{"compound": "alpha-Al2O3", "system": "Mo interstitial defect, net magnetization 2 μB (q = +4), 3 μB (q = +3)", "method": "DD-r²SCAN", "remark": "the same atoms are lower as another defect; an unsure charge correction", "mass-weighted displacement ΔQ between the charge states (+4/+3) [amu^½ Å]": 1.01, "largest displacement of an atom between the charge states (+4/+3) [Å]": 0.09}
{"compound": "hydroxylated monoclinic HfO2(-111), with 2.3 terminal OH and 2.3 bridging OH per nm²", "system": "Hf atom (in Br2HHfO; bonded to O and 2 Br, and to 3 O of the surface) of the adsorbed product of the step O-HfBr3* + H2O → O-HfBr2(OH)* + HBr (earlier: HfBr4 binds at O-H and loses Br as HBr), coverage 0.76 per nm²", "method": "PBEsol ΔSCF on r²SCAN+rVV10 geometries", "remark": "its lab check passed, but had no case like this; the product may have lower forms; less sure for a transition metal in a compound", "core-level Hf 4f7/2 binding-energy shift (relative to the substrate's own line) [eV]": 0.35}
{"compound": "SiO2(101) (α-cristobalite, 4.9 single silanols/nm²)", "system": "band of the C-H stretch of CH3 bonded to N (one mode per cell) at the reacting site after the step Hf-O-H* + SiH(NMe2)3 → Hf-O-SiH(NMe2)2* + HNMe2 (earlier: HfCl4 binds at O-H and loses Cl as HCl, then H2O replaces the grafted group's Cl with OH, releasing HCl (three times)), computational cell 1.6 nm² in area", "method": "r²SCAN+rVV10", "remark": "such values missed their lab check in r2SCAN+rVV10; the product may have lower forms", "harmonic wavenumber [cm-1]": 3041, "anharmonic wavenumber (Morse estimate) [cm-1]": 2915, "harmonic wavenumber with D in place of H [cm-1]": 2249}
{"compound": "hydroxylated hexagonal La2O3(0001), with 10.0 OH per nm²", "system": "band of the bend of OH bonded to three La (the highest in wavenumber of 3 such; one mode per cell) at the reacting site after the step O-H* + HfCl4 → O-HfCl3* + HCl, 1.2 nm² cell", "method": "rev-vdW-DF2", "remark": "not checked against measurements; one of several forms of this termination; the product may have lower forms", "infrared intensity (per cell, field normal to the surface) [km/mol]": 0.2}
{"compound": "N on Si's site with added H near the interface of Si2N2O on Si(001)", "system": "3.9 Å into the Si from interface 1", "method": "r2SCAN", "remark": "one site in one model; this method missed its lab check", "Si-H bond length (charge state +1) [Å]": 1.484, "harmonic Si-H stretch wavenumber (charge state +1) [cm-1]": 2203, "anharmonic Si-H stretch wavenumber (charge state +1) [cm-1]": 2130, "harmonic Si-D stretch wavenumber (charge state +1) [cm-1]": 1585, "anharmonic Si-D stretch wavenumber (charge state +1) [cm-1]": 1547}
{"compound": "amorphous La2Si2O7 network", "system": "one He atom, at one cell's bottleneck, in a ring of 3 La, 1 Si and 4 O atoms, centred 1.87 Å from the nearest atom of the undisturbed glass, closest contact He to O 2.09 Å", "method": "r²SCAN+rVV10", "remark": "not checked against measurements; a learned potential made the glass", "barrier to permeation (highest point of the easiest path through the glass, relative to the free gas) [eV]": 1.11, "barrier to diffusion (highest point of the easiest path through the glass, relative to the lowest site) [eV]": 1.11, "zero-point correction to the barrier to permeation [eV]": 0.08}
{"compound": "Au monomer on Hf(0001)", "method": "transition-state theory on RPBE with PBEsol's prefactor", "remark": "the same calculation in r2SCAN+rVV10 missed its lab check on barriers; the slab's magnetism may be an artefact", "rate per path of hopping in the easiest direction (25 °C) [s⁻¹]": 4.2e+08, "rate per path of hopping in the easiest direction (100 °C) [s⁻¹]": 2.1e+09, "rate per path of hopping in the easiest direction (250 °C) [s⁻¹]": 1.4e+10, "rate per path of hopping in the easiest direction (400 °C) [s⁻¹]": 3.8e+10}
{"compound": "amorphous Ga-Zn mixed oxide with a molar Ga-to-Zn ratio of 2:1", "system": "O atom (bonded to 2 Ga and 1 Zn; 3.86 Å from the defect) at an O vacancy holding two H (charge +2; as one H on metal and a hydroxyl; the missing O was bonded to 2 Ga and 1 Zn; nearest metals Ga at 1.7 Å, Zn at 2.0 Å, Ga at 2.5 Å, Zn at 2.9 Å and Ga at 3.1 Å)", "method": "r2SCAN", "remark": "such values missed their lab check; a learned potential made the glass; includes a lasting rearrangement of the glass", "quadrupole coupling C_Q of ¹⁷O [MHz]": 5.31, "field-gradient asymmetry η": 0.78}
{"compound": "reaction cyclo[CH2CH2CH2CHCH]* → cyclo[CH2CH2CHCHCH]* + H* on Ni/Si-terminated NiSi(010) (axes b < a < c)", "method": "optB88-vdW//rev-vdW-DF2", "remark": "the same calculation in rev-vdW-DF2 missed its lab check; the saddle has no imaginary mode on a rigid slab; the barrier may be too low, as DFT didn't follow the whole path", "activation barrier from the adsorbed reactant [eV]": 1.22, "energy of the transition state relative to the gas-phase reactant [eV]": -0.71}
{"compound": "O-vacancy defect near the interface between HfO2 and Ge(001)", "system": "depth 0.4 Å into a-HfO2 above interface 1, the upper Ge(001) face", "method": "HISS", "remark": "one site in one model; one charge is only metastable; includes a wider rearrangement of the stack; the carrier is trapped on other atoms nearby; the same calculation in HSE06 missed its lab check", "transition level above valence band of Ge (+1/0) [eV]": -0.26}
{"compound": "the reaction HCl* + O* → OH* + Cl* on Si/Ti-terminated C54-TiSi2(131) (axes a < b < c)", "method": "harmonic transition-state theory on optB88-vdW//rev-vdW-DF2", "remark": "the same calculation in rev-vdW-DF2 missed its lab check on barriers; a reactant or product has no intact minimum", "log10 of the backward rate constant in s⁻¹ (300 °C, per site at unit coverages)": -2.9}
{"compound": "the aqueous cleavage of the Si-O bond of Si(OSiH3)2(NH2)-OSiH3 (a cluster model of silicon oxynitride) by H3PO4", "system": "3 further explicit waters, etchant at 1 mol/L, a second alternative to the lowest path found, associative path", "method": "ωB97M-V/C-PCM//B3LYP-D4", "remark": "this method missed its lab check", "Gibbs energy barrier at 25 °C (largest rise from the reactants or any minimum reached first) [kJ/mol]": 62.4}
{"compound": "rutile GeO2", "space_group": "P4_2/mnm", "system": "N-for-O substitution, total magnetization (μB): 1 for q = +4, 0 for q = +3, metastable minimum for q = +3", "method": "DD-r²SCAN", "remark": "it has rearranged away from the named sites; the same atoms are lower as another defect; one charge is never the lowest (negative U); such barriers missed their lab check, and real ones can be far lower", "Marcus capture barrier (electron capture at charge +4) [eV]": 0.51, "classical capture barrier from the configuration-coordinate curves (hole capture at charge +3) [eV]": 0.03, "Marcus capture barrier (hole capture at charge +3) [eV]": 0.04}
{"compound": "InGaZnO4 (R3m) with Sr on 11.1% of the Zn sites (1.4×10²¹ cm⁻³)", "system": "crystal with Ga and Zn in separate layers, periodic array of neutral dopants, at the undoped r2SCAN lattice, no spin-orbit coupling", "method": "LAK on r²SCAN geometries", "remark": "the same calculation in HSE06 missed its lab check", "theoretical change in the band gap on doping (between the host-like band edges) [eV]": 0.155}
{"compound": "amorphous 1:3:6 indium-gallium-zinc oxide", "system": "O atom (bonded to 1 In and 3 Zn; 3.70 Å from the defect) at interstitial H (charge +1; as a hydroxyl; nearest metals Ga at 2.5 Å, Zn at 2.6 Å, In at 3.0 Å, Zn at 3.0 Å and Zn at 3.1 Å)", "method": "r2SCAN", "remark": "such values missed their lab check; a learned potential made the glass", "quadrupole coupling C_Q of ¹⁷O [MHz]": 1.07, "field-gradient asymmetry η": 0.39}
{"compound": "pristine iridium (111) substrate", "system": "I atom (bonded to Ti, and to 2 Ir of the surface; one of 2 alike) of intact adsorbed TiI4, at a coverage of 0.98/nm²", "method": "PBEsol ΔSCF on r²SCAN+rVV10 geometries", "remark": "not checked against measurements; partly dissociated, with a bond stretched by over 18%; at best metastable, as a reacted form is lower", "core-level I 3d5/2 binding-energy shift (relative to I bonded to Ti in gaseous titanium tetraiodide, after adding the adsorbate-free surface's work function) [eV]": -0.79}
{"compound": "amorphous 1:4:1 indium-gallium-zinc oxide", "system": "Ga atom (neighbours O at 1.83, 1.85 and 1.86 Å; H at 1.71 Å; nearest metal In at 3.04 Å; 1.71 Å from the defect) at an O vacancy holding one H (charge +1; as H on metal; the missing O was bonded to 2 Ga and 1 Zn; nearest metals Ga at 1.9 Å, Ga at 1.9 Å, Zn at 2.3 Å, Zn at 3.6 Å and Zn at 3.7 Å)", "method": "r²SCAN ΔSCF", "remark": "not checked against measurements; a learned potential made the glass; without the cell's charged background, about 0.2 eV higher per unit of positive charge", "core-level Ga 2p binding-energy shift (relative to its element's mean in the defect-free film) [eV]": 0.56}
{"compound": "(111)-oriented SrF2 surface", "system": "reaction Sr* + F* + HCOOH(g) → Sr(HCOO)* + HF(g) at a top Sr atom (originally bonded to 7 F), periodic surface cell, 1.29 nm² in area", "method": "rev-vdW-DF2//r²SCAN+rVV10", "remark": "not checked against measurements", "reaction energy of the ligand's uptake [eV]": 0.22}
{"compound": "bare GaN(10-10)", "system": "band of the antisymmetric N-C stretch of CH3 bonded to N (mixed with the rock of CH3 bonded to N; the lower in wavenumber of 2 such; 3 modes per cell) at the reacting site after the step Hf(NMe2)4 → Hf(NMe2)3* + NMe2*, 1.0 nm² cell", "method": "rev-vdW-DF2", "remark": "the product may have lower forms", "harmonic wavenumber (intensity-weighted mean) [cm-1]": 1025}
{"compound": "Cl at an interstitial site in amorphous In-Ga-Zn oxide (In:Ga:Zn = 2:2:1 at. ratio)", "system": "averaged across sites", "method": "HSE06 (relaxed in HSE06)", "remark": "a learned potential made the glass; not checked against measurements; a lower hop is often missed; one hop doesn't show how mobile it is", "lowest single-hop barrier (charge -1, Cl moves to another place) [eV]": 1.41}
{"compound": "Al2O3 on Al0.25Ga0.75N(0001)", "system": "O atom (bonded to 3 Al at 1.82 to 1.85 Å; 1.5 Å from the defect's centre; 3.7 Å into the amorphous Al2O3 from the interface at the Ga face (0001) of Al0.25Ga0.75N) at an O vacancy (charge +2; 2.7 Å into the amorphous Al2O3 from the interface at the Ga face (0001) of Al0.25Ga0.75N) in a stack", "method": "HSE06 ΔSCF", "remark": "atoms' shifts narrowly missed their lab check; one small model of the interface; the glass has partly ordered", "core-level O 1s binding-energy shift (relative to the mean line inside the amorphous Al2O3 without the defect) [eV]": 1.38}
{"compound": "GaN in the flat-layer P6_3/mmc-type hexagonal structure (planarity imposed), with Mg on 16.7% and Ti on 16.7% of cation sites", "system": "film constrained in plane to the (0001) net of the wurtzite phase, equibiaxial strain 0%, alloy modeled by one Ga32Mg8Ti8N48 SQS", "method": "r²SCAN+rVV10", "effective coordination number of Ga": 3.2, "mean bond length of Ga [Å]": 1.863, "effective coordination number of Mg": 3.6, "mean bond length of Mg [Å]": 1.980, "effective coordination number of Ti": 3.7, "mean bond length of Ti [Å]": 1.897}
{"compound": "non-polar orthorhombic HfO2 (space group Pbcn) doped with 6.25 cat.% Er and charge-balanced by oxygen vacancies on 1.56% of oxygen sites", "system": "film constrained in plane to the (001) net of the polar phase, biaxially strained by -2%, own lowest-energy orientation, alloy modeled by one Hf30Er2O63 SQS", "method": "r²SCAN+rVV10", "volume per cation site [Å³]": 35.99, "mean in-plane stress (positive if tensile) [GPa]": -3.2}
{"compound": "surface of amorphous InGaZnO4, initially clean, with HCl adsorbed at an areal density of 3.4 nm⁻²", "system": "removal of one surface atom as H2O(g), periodic surface cell, 1.16 nm² in area", "method": "r²SCAN+rVV10", "remark": "not checked against measurements; a rebuilt layer, which a real surface needn't reach; an upper bound; one patch of a glass that a learned potential made", "removal energy (at the easiest site found, with any ligands taken from the surface) [eV]": 2.03}
{"compound": "NbAl3", "space_group": "I4/mmm", "system": "Cl trapped at a vacancy of Nb, Cl next to 8 Al", "method": "r2SCAN", "remark": "not checked against measurements", "binding energy of interstitial Cl to the vacancy (positive if they attract, without zero-point energy) [eV]": 4.74, "binding energy of interstitial Cl to the vacancy (positive if they attract, with zero-point energy) [eV]": 4.76}
{"compound": "periodic bulk crystal of SnF4", "space_group": "I4/mmm", "system": "etch reaction SnF4(s) + 2 NH3(g) → SnF4(NH3)2(g)", "method": "HSE06-D3(BJ)//r²SCAN+rVV10", "remark": "only r2SCAN+rVV10 has a lab check's verdict", "overall reaction energy per atom removed [eV]": -0.61}
{"compound": "B4 OZn", "system": "Al interstitial defect, q = +3, defect density 1×10²⁰ cm⁻³, without phonon-carrier scattering, orientational average", "method": "r²SCAN + T-matrix and Boltzmann transport", "remark": "this method missed its lab check on dopants that give free carriers; the defect's scattering is probably a little low; rough, as an atom is too loosely held to be harmonic; its structure depends on the supercell's size", "lattice thermal conductivity at 200 K [W/(m K)]": 25.6, "lattice thermal conductivity at 400 K [W/(m K)]": 16.0, "lattice thermal conductivity at 600 K [W/(m K)]": 11.6}
{"compound": "amorphous In-Ga-Zn oxide (In:Ga:Zn = 2:3:1)", "system": "O atom (neighbours Ga at 1.81 Å (which has 4 O), In at 2.11 Å (6 O), In at 2.15 Å (5 O)), defect-free, quenched sample 8", "method": "LAK ΔSCF on r²SCAN geometries", "remark": "not checked against measurements; a learned potential made the glass", "core-level O 1s binding-energy shift (relative to its element's mean in the defect-free film) [eV]": 0.13}
{"compound": "reaction 5 Ti(N(CH3)2)2Cl2(g) + 22 SiHCl3(g) → Ti5Si3(s) + 19 SiCl4(g) + 10 CH3NCH2(g) + 16 H2(g)", "method": "r²SCAN+rVV10//rev-vdW-DF2", "remark": "this method missed its lab check, putting depositions too far uphill", "electronic reaction energy [eV]": 18.81, "reaction free energy with each gas at 1 bar (200 °C) [eV]": 7.59, "reaction free energy with each gas at 1 bar (300 °C) [eV]": 5.72, "reaction free energy with each gas at 1 bar (400 °C) [eV]": 3.82}
{"compound": "epitaxial Al0.25Ga0.75N on GaN(0001) with no misfit strain relaxation", "system": "Al atom (bonded to 3 N at 1.85 Å; 2.1 Å from the defect's centre; 1.4 Å into the Al0.25Ga0.75N from the interface at the Ga face (0001) of GaN) at an N vacancy (charge +1; 3.5 Å into the Al0.25Ga0.75N from the interface at the Ga face (0001) of GaN) in a stack", "method": "HSE06 ΔSCF", "remark": "atoms' shifts narrowly missed their lab check; one small model of the interface; the alloy is an ordered stand-in; the frozen core made Al's shifts 12% off in test molecules", "core-level Al 2p binding-energy shift (relative to the mean line inside the Al0.25Ga0.75N without the defect) [eV]": 0.94}
{"compound": "magnesium cluster of 5 atoms on Ru(0001) precovered with a complete H layer in fcc threefold hollows", "system": "no reaction with the surface", "method": "RPBE", "remark": "the same calculation in r2SCAN+rVV10 missed its lab check", "energy of the heaped or upright form less the flat-lying form [eV]": 0.38}
{"compound": "reaction Rh(C2H4)2(acac)* → Rh(C2H4)2* + acac* on Rh(111) precovered with 10.2 Si per nm²", "system": "1.57 nm² cell, acac: acetylacetonate", "method": "harmonic transition-state theory on optB88-vdW//rev-vdW-DF2", "remark": "the same calculation in rev-vdW-DF2 missed its lab check on clean surfaces' barriers; the surface itself rearranges; a bond is so stretched that an adsorbate may be little more than its pieces; an adsorbed state may be short-lived; the saddle has no imaginary mode on a rigid slab; may be too fast, as any rise to the separated fragments isn't counted", "log10 of the forward rate constant in s⁻¹ (200 °C)": 12.2, "log10 of the forward rate constant in s⁻¹ (300 °C)": 12.4, "log10 of the forward rate constant in s⁻¹ (400 °C)": 12.5}